{"compound": "Ti6Ga2O", "space_group": "Fm-3m", "method": "PBEsol", "remark": "without LO-TO splitting", "top optical phonon [cm⁻¹]": 516}
{"compound": "trigonal Fe3Co2Ni5", "space_group": "#156", "method": "MS0", "density of states within about 0.4 eV of the Fermi level [states/eV per atom]": 0.796, "spin polarisation near the Fermi level [%]": -58.49, "largest spin moment on one atom [μB]": 2.707}
{"compound": "Co2ZnAl3", "space_group": "P4/mmm", "system": "(110) surface, 8.1 Å film", "method": "PBEsol+DMFT", "largest lasting moment of a d shell in the paramagnet [μB]": 0.475, "largest instantaneous moment of a d shell [μB]": 1.402, "mass enhancement of the quasiparticles": 1.698}
{"compound": "Pt2NiCu3", "space_group": "C2/m", "system": "(100) surface, 3.9 Å film", "method": "HSE06", "work function [eV]": 4.9}
{"compound": "tetragonal AuAlTe2", "space_group": "#122", "method": "HSE06", "energy of formation [eV per atom]": -0.4}
{"compound": "tetragonal YHfNi (100) surface", "space_group": "#129", "system": "13.3 Å thick film", "method": "r2SCAN+rVV10", "work function [eV]": 3.3}
{"compound": "trigonal BiB2O4F", "space_group": "#145", "system": "Ge_B (next to 1 F and 3 O), 1/6 substitution", "method": "HSE06", "lattice constant a [Å]": 6.963, "lattice constant c [Å]": 6.517, "mean distance from the doped site to its 4 nearest neighbours [Å]": 1.841, "change in volume per atom [%]": 8.048}
{"compound": "hexagonal Mn4AlC2As", "space_group": "#187", "system": "Zn_As, 1/4 substitution", "method": "AM05", "density of states within about 0.4 eV of the Fermi level [states/eV per atom]": 0.698, "spin polarisation near the Fermi level [%]": -19.00, "largest spin moment on one atom [μB]": 2.177}
{"compound": "trigonal Al6P2AsSb3", "space_group": "#156", "system": "Sn_Sb (site 1 of 3), 1/12 substitution", "method": "PBEsol", "substitution energy [eV]": 0.9}
{"compound": "tetragonal Rb3MgH5", "space_group": "#140", "system": "Sb_Mg, 1/4 substitution", "method": "HSE06", "remark": "doubtful: it includes the strain energy of another functional's geometry", "substitution energy [eV]": 2.6}
{"compound": "cubic MnRhCoGe", "space_group": "#216", "system": "Pt_Rh, 1/8 substitution", "method": "r2SCAN", "density of states within about 0.4 eV of the Fermi level [states/eV per atom]": 0.268, "spin polarisation near the Fermi level [%]": 69.83, "net spin moment of the cell [μB]": 41.26, "largest spin moment on one atom [μB]": 3.640}
{"compound": "Ca3Ni2Ga3", "space_group": "P-1", "system": "neutral Ga-on-Ni antisite, 32-atom cell, from the pure elements", "method": "vdW-DF2", "remark": "doubtful: it includes the strain energy of another functional's geometry", "defect formation energy [eV]": 0.9}
{"compound": "trigonal NaCaLaF6", "space_group": "#143", "method": "GAM", "calculated widest gap near the Fermi level [eV]": 5.074, "calculated gap between filled and empty levels [eV]": 5.074}
{"compound": "Ti2RuPt5", "space_group": "Pbam", "system": "neutral Ti-on-Ru antisite, 32-atom cell", "method": "HSE06", "density of states within about 0.4 eV of the Fermi level [states/eV per atom]": 0.415}
{"compound": "monoclinic Mo2SnSe6", "space_group": "#8", "system": "Mo_i[0], cell size N_atoms = 27", "method": "LDA", "remark": "doubtful: the average over energy may be far from the value at the Fermi level itself, and can even change the other way", "density of states within about 0.4 eV of the Fermi level [states/eV per atom]": 0.226}
{"compound": "BiSF", "system": "ultrathin sheet", "method": "MS0", "remark": "doubtful", "electron affinity [eV]": 5.0}
{"compound": "tetragonal TaW4Mo5 (110) surface", "space_group": "#123", "system": "8.9 Å thick film", "method": "EAM (force field)", "surface energy [J/m²]": 2.3}
{"compound": "orthorhombic SrPbSn2O6", "space_group": "#44", "system": "V_Sn[0], cell size N_atoms = 30", "method": "HSE06", "calculated widest gap near the Fermi level [eV]": 1.382, "calculated gap between filled and empty levels [eV]": 1.249}
{"compound": "Sr2FeO3F", "space_group": "I4mm", "system": "neutral Sr vacancy (next to 4 F and 5 O), 28-atom cell", "method": "r2SCAN", "net spin moment of the cell [μB]": 2, "largest spin moment on one atom [μB]": 3.782}
{"compound": "trigonal Zr3TiSb2As2", "space_group": "#156", "system": "Ti_Sb[0] (next to 3 Ti and 3 Zr), cell size N_atoms = 32", "method": "r2SCAN", "density of states within about 0.4 eV of the Fermi level [states/eV per atom]": 0.585}
{"compound": "monoclinic HfTi3P5", "space_group": "#8", "method": "PBEsol", "density of states within about 0.4 eV of the Fermi level [states/eV per atom]": 0.425, "energy of mixing from Ti4P5 and Hf4P5 in the I4/m structure [meV/atom]": 19.77}
{"compound": "triclinic CdSnPSb", "space_group": "#1", "system": "Ga_Sn, 1/10 substitution", "method": "optB86b-vdW", "calculated gap between filled and empty levels [eV]": 0.000}
{"compound": "orthorhombic Al2BAs3 (010) surface", "space_group": "#44", "system": "5.7 Å thick film", "method": "WC", "electron affinity [eV]": 4.5}
{"compound": "SbSe2", "system": "neutral Sb-on-Se antisite in a sheet, 48-atom cell, Se-rich", "method": "PET-OMAD-S (machine-learned potential)", "defect formation energy [eV]": 0.5}
{"compound": "2H-BaNiO3", "space_group": "#194", "system": "Mo_Ni, 1/6 substitution", "method": "SOGGA", "substitution energy [eV]": -4.0}
{"compound": "TbHg", "space_group": "Pm-3m", "method": "HSE06", "calculated band gap [eV]": 0.0}
{"compound": "monoclinic Ti2ZrMoTe8", "space_group": "#10", "system": "ultrathin sheet, thickness 1 layer", "method": "r2SCAN+rVV10", "remark": "not the ground state", "calculated band gap [eV]": 0.0}
{"compound": "orthorhombic Al5NP3As (100) surface", "space_group": "#44", "system": "7.5 Å thick film", "method": "HSE06", "electron affinity [eV]": 3.9}
{"compound": "monoclinic InAl3Sb4", "space_group": "#8", "method": "BEEF-vdW", "volume [Å³ per atom]": 32}
{"compound": "WMo3ReS10", "space_group": "Cm", "method": "r2SCAN+D3(BJ)", "calculated band gap [eV]": 0.0}
{"compound": "tetragonal TaWNb2Co6Al6", "space_group": "#107", "method": "PET-OMat-S (machine-learned potential)", "bulk modulus [GPa]": 155}
{"compound": "trigonal Sc2CF2", "space_group": "#164", "method": "rVV10", "calculated band gap [eV]": 1.0}